We ran DFT-PBEsol on Hf$_3$TiNi$_4$Si$_4$ [P$\bar{4}$3m] and found that its longitudinal speed of sound in a polycrystal is 5.905 km/s, its transverse speed of sound in a polycrystal is 3.360 km/s and its elastic Debye temperature is 448.7 K.
When Ta$_8$Ni$_3$Pt [P422] is calculated with DFT-PBEsol, the longitudinal speed of sound in a polycrystal is 4.793 km/s, the transverse speed of sound in a polycrystal is 2.458 km/s and the elastic Debye temperature is 327.0 K.
When Al$_5$P$_2$Sb$_3$ [Imm2] is calculated with DFT-PBEsol, the longitudinal speed of sound in a polycrystal is 5.446 km/s, the transverse speed of sound in a polycrystal is 3.050 km/s and the elastic Debye temperature is 344.3 K.
When AuInSn [F$\bar{4}$3m] is calculated with PET-OMat-S (machine-learned potential), the longitudinal speed of sound in a polycrystal is 2.752 km/s, the transverse speed of sound in a polycrystal is 1.263 km/s and the elastic Debye temperature is 143.9 K.
When In$_2$GaAl$_2$As$_5$ [C2] is calculated with DFT-PBEsol, the longitudinal speed of sound in a polycrystal is 4.766 km/s, the transverse speed of sound in a polycrystal is 2.659 km/s and the elastic Debye temperature is 302.2 K.
We ran DFT-PBEsol on Nb$_6$AgHg$_3$ [Amm2] and found that its longitudinal speed of sound in a polycrystal is 4.242 km/s, its transverse speed of sound in a polycrystal is 2.062 km/s and its elastic Debye temperature is 262.0 K.
When Ba$_2$CaRuO$_6$ [Fm$\bar{3}$m] is calculated with SevenNet-0 (machine-learned potential) (remark: not the ground state), the longitudinal speed of sound in a polycrystal is 5.426 km/s, the transverse speed of sound in a polycrystal is 2.941 km/s and the elastic Debye temperature is 395.7 K.
When TiNb$_3$ [Fm$\bar{3}$m] is calculated with MACE-MPA-0 (machine-learned potential), the longitudinal speed of sound in a polycrystal is 4.346 km/s, the transverse speed of sound in a polycrystal is 0.936 km/s and the elastic Debye temperature is 121.5 K. Experiment gives Ti0.25Nb0.75 (alloy, Im-3m) a Debye temperature of 265 K (calorimetric, low-temperature specific heat).
We ran DFT-r2SCAN on PbGeO$_3$ (lead metagermanate) [Pm$\bar{3}$m] and found that its longitudinal speed of sound in a polycrystal is 6.080 km/s, its transverse speed of sound in a polycrystal is 3.549 km/s and its elastic Debye temperature is 521.2 K.
When NaPbIrH$_6$ [F$\bar{4}$3m] is calculated with MACE-MPA-0 (machine-learned potential), the longitudinal speed of sound in a polycrystal is 3.200 km/s, the transverse speed of sound in a polycrystal is 1.425 km/s and the elastic Debye temperature is 210.5 K.
We ran PET-MAD-S 1.6 (machine-learned potential) on Sn3Si2CGe4 [C2] and found that its longitudinal speed of sound in a polycrystal is 5.044 km/s, its transverse speed of sound in a polycrystal is 2.948 km/s and its elastic Debye temperature is 345.8 K.
When La2Pt2Si3Ge [Amm2] is calculated with DFT-PBEsol, the longitudinal speed of sound in a polycrystal is 4.819 km/s, the transverse speed of sound in a polycrystal is 2.631 km/s and the elastic Debye temperature is 324.4 K.
We ran DFT-PBEsol on CuRu$_2$PtZn [C2/c] and found that its longitudinal speed of sound in a polycrystal is 5.123 km/s, its transverse speed of sound in a polycrystal is 2.486 km/s and its elastic Debye temperature is 350.4 K.
When CoAg [P-3m1] is calculated with DFT-PBEsol, the longitudinal speed of sound in a polycrystal is 4.771 km/s, the transverse speed of sound in a polycrystal is 2.350 km/s and the elastic Debye temperature is 328.3 K.
When Ga$_2$Al$_3$Sb$_2$P$_3$ [Cm] is calculated with MACE-MPA-0 (machine-learned potential), the longitudinal speed of sound in a polycrystal is 5.524 km/s, the transverse speed of sound in a polycrystal is 2.984 km/s and the elastic Debye temperature is 344.4 K.
We ran MACE-MPA-0+D3(BJ) (machine-learned potential) on AlInGa3P5 [Cm] and found that its longitudinal speed of sound in a polycrystal is 5.916 km/s, its transverse speed of sound in a polycrystal is 3.172 km/s and its elastic Debye temperature is 380.2 K.